First-principles data

| Formula | Symmetry | Case | Functional | Mean Fermi velocity [×10⁵ m/s] |
|---|---|---|---|---|
| ZrP | Fm-3m | r2SCAN structure | r²SCAN | 8.67 |
| CaPtSi | P2_13 | structure optimized with r2SCAN | GGA-PBEsol | 5.85 |